Calculated properties

DFT-r2SCAN predicts that Zr3Co2Sn3 in P-62m has a near-Fermi-level density of states (DOS, window half-width ≈ 0.2 eV) of 0.672 states/eV per atom.